First-principles data

Compound & Symmetry & Case & Method & Remark & Result \\
\hline
Mg2ZnS3 & Immm, No. 71 & neutral native zinc interstitial (Zn_i), 30 atoms/cell & r2SCAN+D3(BJ) & - & theoretical largest energy gap near the Fermi level 1.489 eV; theoretical HOMO-LUMO gap 0.000 eV \\
Li2NbOsO6 & R-3, No. 148 & substitutional bismuth on the niobium site (Bi_Nb), 1/4 substitution & DFT-LDA & doubtful: it includes the strain energy of another functional's geometry & substitutional energy 6.61 eV \\
HfTe2 & P-3m1, No. 164 & substitutional titanium on the hafnium site (Ti_Hf), 1/9 substitution & vdW-DF2 & doubtful: it includes the strain energy of another functional's geometry & substitutional energy 0.59 eV \\
BaTe & - & (110) film, about 10 Å thick, with Pb for the outermost Ba & PBE0@PBE & - & theoretical band gap Eg 1.95 eV \\
(010)-oriented Rh2SiGe surface & Pmc21, No. 26 & 12.9 Å thick & GGA-PBEsol & - & workfunction 4.64 eV \\
HfMoN2 & P-6m2, No. 187 & - & GGA-PBEsol & - & bulk elastic modulus 316 GPa \\
TaNbCo4 & F-43m, No. 216 & substitutional hafnium on the tantalum site (Hf_Ta), 1/4 substitution & SCAN & - & density of electronic states g(E) within roughly 0.4 eV on either side of the Fermi level 0.921 states/eV per atom; net spin magnetisation per cell 22.99 Bohr magnetons; maximum spin magnetic moment on a single atom 1.369 Bohr magnetons \\
NaTl & - & (110) thin film, thickness ≈ 8 Å & DFT-LDA & - & theoretical band gap Eg 0.00 eV \\
TiCrP & P-62m, No. 189 & substitutional arsenic on the phosphorus site (As_P) (6-fold site), dopant: As, 16.7% & GGA-PBEsol & - & density of electronic states g(E) within roughly 0.4 eV on either side of the Fermi level 0.617 states/eV per atom \\
PbCaZr2O6 & I-42m, No. 121 & - & AM05 & - & average volume per atom 13.5 Å^3/atom \\
ScInN2 & - & (110) thin film, approx. thickness: 9 Å, orientation: {100} (parent cubic basis), substitution: Al for outermost Sc & GGA-PBE & - & electron affinity 4.07 eV \\
InGa3TeSe3 & P3m1, No. 156 & substitutional bismuth on the selenium site (Bi_Se) (site 2 of 3), dopant: Bi, 8.33% & r2SCAN+D3(BJ) & doubtful & net spin magnetisation per cell 0.452 Bohr magnetons; maximum spin magnetic moment on a single atom 0.042 Bohr magnetons \\
Ca3Hg2 & - & (100) thin film, thickness ≈ 8 Å & GGA-PBEsol & - & lattice constant a 4.167 Å; unit-cell edge length b 8.367 Å; ⟨dNN⟩ 3.086 Å; height difference Δz between the highest and lowest atoms 6.678 Å \\
Tl2ZnI4 & P21, No. 4 & - & AM05 & - & E_f -0.87 eV/atom \\
CdZn5O6 & P3m1, No. 156 & neutral native zinc interstitial (Zn_i), pure-element reservoirs, 36-atom supercell & GGA-PBE & - & defect formation enthalpy ΔHf 1.39 eV \\
CaMg14Mn & Amm2 & neutral Mg vacancy (site 6 of 7), 32-atom cell & GGA-PBEsol & - & average outward movement of the atoms coordinating the defect site -0.026 Å; maximum change in position of a host atom 0.313 Å \\